a nonpolar o-phase (Pbcn) ZrO2 (111) film with 5 layers of metal ions and vacuum on both sides (indexed in a 5.0 × 5.6 × 5.2 Å basis, double-sided H2O adsorption, 2 per side per 48 Å² cell) was studied in r2SCAN+rVV10 (remark: this method missed its lab check; the Pbcn crystal isn't quite a minimum; the bare film is only metastable; it may have no barrier to the lower form; only metastable), where its energy change from the bare film (per H2O taken up, negative if favorable) equals -1.778 eV.
Within rev-vdW-DF2 with HSE06 band edges, the point defect Sc_Ge in tetragonal GeO2 (atoms exchanged with reservoirs of the pure elements) (remark: not checked against measurements) is found to have a formation energy with Fermi level in mid gap of -3.08 eV and a most stable charge with Fermi level in mid gap of -1 e.
The point defect Cr_In in zinc blende InP (total spin moment of 3 μB in the 0 charge state and 4 μB in the -1 charge state) was studied in HISS + one-dimensional multiphonon theory with HSE06 coupling (remark: from an extrapolated curve; other routes probably dominate; such values missed their lab check badly, and real capture can be far faster), where its direct multiphonon capture cross-section at 300 K (hole capture at charge -1) equals 1.9e-17 cm².
NH2 adsorbed on bare GaSb(110) (coverage 0.63 per nm², intact) was studied in r2SCAN+rVV10 (remark: this method missed its lab check), where its adsorption energy (negative if bound) equals -2.07 eV.
Within transition-state theory on r2SCAN+rVV10, an isolated ruthenium adatom on the (111) surface of gold subjected to 3% tensile biaxial strain (remark: not checked against measurements; the adatom is metastable, as it's lower once it enters or rearranges the surface; only a scale, as the barrier is under 3 kT) is found to have a rate per path of hopping in the easiest direction (250 °C) of 2.2e+11 s⁻¹ and a rate per path of hopping in the easiest direction (400 °C) of 3.8e+11 s⁻¹.
the reaction Rh(acac)3* → Rh(acac)2* + acac* on Rh(111) precovered with 1.3 acac per nm² (1.57 nm² cell, acac: acetylacetonate) was studied in r2SCAN+rVV10//rev-vdW-DF2 (remark: the same calculation in rev-vdW-DF2 missed its lab check on clean surfaces' barriers; the energy of spin polarization is rev-vdW-DF2's; DFT didn't follow the whole path; the slab's lower magnetic state isn't used; the clean surface's value is doubtful; further bonds break past the saddle), where its energy of the transition state less that on the clean surface, both relative to the gas equals 1.89 eV.
A gain peak (mostly the bend of OH bonded to Si; the higher in wavenumber of 2 such) in the infrared difference spectrum (after less before, reacting groups only, field normal to the surface, 20 cm-1 line width) of the step O-H* + SiMe3(NC4H8) → O-SiMe2(NC4H8)* + CH4 on amorphous SiO2 surface carrying 4.1 × 10¹⁴ OH/cm² (A_cell = 1.5 nm²) was studied in r2SCAN+rVV10 (remark: not checked against measurements; one small patch, and a learned potential made the glass; the product may have lower forms), where its infrared intensity gained (per cell, as that of one line of the same height) equals 51 km/mol.
a shorted capacitor of tetragonal (P4mm) PbTiO3 (001) on SrO-ended SrRuO3(001) and under Al(001) (17 cation planes thick, ending in TiO2, cubic perovskite SrRuO3 and fcc Al strained to fit the film, abrupt single-domain model, polarized away from the top interface, reached by spontaneous reversal from the opposite polarity) was studied in RPBE on r2SCAN+rVV10 geometries (remark: the same calculation in HSE06 missed its lab check; an electrode reconstructed; carriers spilled into the film in r2SCAN+rVV10, so barriers and fields reflect a pinned band edge, not the interface), where its electron barrier (interface that the polarization points away from) equals -0.15 eV, its electron barrier (interface that the polarization points toward) equals -0.15 eV, its hole barrier (interface that the polarization points away from) equals 1.88 eV and its hole barrier (interface that the polarization points toward) equals 1.88 eV.